Simulation summary

When S substituting for N in CsCdN3O6 (R3) (8.33% S) is calculated with HSE06 hybrid DFT, the lattice constant a is 7.877 Å, the lattice constant c is 9.526 Å, the mean distance from the doped site to its 2 nearest neighbours is 1.495 Å and the change in volume per atom is 2.313 %.
We ran HISS on InPt2Mg (100) (I4/mmm) (10.4 Å film) and found that its density of states within about 0.2 eV of the Fermi level is 0.311 states/eV per atom.
We ran HSE06 hybrid DFT on B19 AuTi (Pmma) and found that its net moment is 0.7 μB/atom.
We ran r2SCAN meta-GGA on Sn2HfSc3C2 (P3m1) and found that its lattice constant a is 3.363 Å and its lattice constant c is 14.68 Å.
When O_C in Nb2C (P-3m1) (1 in 9) is calculated with BEEF-vdW, the substitution energy is -1.8 eV.
When Hf3ZnP (Cmcm) is calculated with PET-OMAD-S (machine-learned potential), the energy of formation is -0.6 eV/atom.
We ran AM05 on GaNiCoTi (110) (F-43m) (8.2 Å film) and found that its net moment is 0.0 μB/atom.
When CoFeLaB2 (100) (I-4m2) (7.3 Å film) is calculated with DFT (PBEsol), the density of states within about 0.2 eV of the Fermi level is 0.701 states/eV per atom.
We ran DFT-LDA on Ga_Zn (12-fold site) in Zn5YMg7 (C2) (1 in 10) (remark: doubtful: it includes the strain energy of another functional's geometry) and found that its substitution energy is -0.3 eV.
We ran HSE06 hybrid DFT on neutral V_Se in Tl2SeBr6 (I4/m) (36-atom cell, from the pure elements) (remark: doubtful: it includes the strain energy of another functional's geometry) and found that its defect formation energy is 2.2 eV.
We ran r2SCAN meta-GGA on C_P in Li5PS (P4/mmm) (1 in 8) and found that its calculated widest gap near the Fermi level is 1.393 eV and its calculated gap between filled and empty levels is 0.000 eV.
When a (001)-cut slab of PtFe2 (about 11 Å thick, with Co for the outermost Fe) is calculated with DFT (PBEsol), the net moment is 1.8 μB/atom.
When In5AsSb4 (I-4) is calculated with r²SCAN+D4, the energy of formation is -0.2 eV/atom.
We ran HISS on Cu4ScY5 (P4/mmm) and found that its density of states within about 0.2 eV of the Fermi level is 0.646 states/eV per atom.
When the (110) surface of Fe4GaAl5 (P4/mmm) (6.2 Å film) is calculated with PBEsol+DMFT, the largest lasting moment of a d shell in the paramagnet is 1.631 μB, the largest instantaneous moment of a d shell is 2.170 μB and the mass enhancement of the quasiparticles is 2.913.
When NiPt2PdGe2 (P3m1) is calculated with r2SCAN meta-GGA, the energy of formation is -0.4 eV/atom.
When In2F3 (C2/m) is calculated with HSE06 hybrid DFT, the calculated smallest direct gap is 2.872 eV.
When HfMgN2 (10-10) (R-3m) (3.7 Å film) is calculated with DFT (PBEsol), the surface energy is 2.2 J/m2.
When Zr_W (next to 6 Si, 2 Ti and 4 W) in V3Ti3W2Si8 (Pmm2) (1 in 4) is calculated with r2SCAN meta-GGA, the density of states within about 0.4 eV of the Fermi level is 0.521 states/eV per atom.
We ran SevenNet-l3i5 (machine-learned potential) on SnAuAg (F-43m) and found that its bulk modulus is 66 GPa.
When Fr2AsOF5 (100) (I4mm) (9.5 Å film) is calculated with HISS, the calculated smallest direct gap is 5.917 eV.
We ran DFT-LDA on the (001) surface of Sc4O5 (I4/m) (8.6 Å film) (remark: doubtful: it includes the strain energy of another functional's geometry) and found that its surface energy is 1.3 J/m2.
When N substituting for O (next to 2 Li and 1 Ta) in LiTaO3 (Cmcm) (1 in 18) is calculated with DFT (PBEsol), the substitution energy is 5.3 eV.
When the (110) surface of CuAsO4 (I41md) (9.0 Å film) is calculated with v2-sregTM, the ionization energy is 7.6 eV.